Computed values

According to PET-MAD (a learned potential), a Σ7(0001) twist grain boundary in ruthenium has a grain boundary expansion of 0.130 Å.